TiC (P-6m2), on the lattice of TiN / r2SCAN meta-GGA (remark: without LO-TO splitting) / top zone-centre optical mode 363 1/cm